1. Ta₂ZrO₇ (P2₁/c, monoclinic): r2SCAN+rVV10 calculated band gap 3.77 eV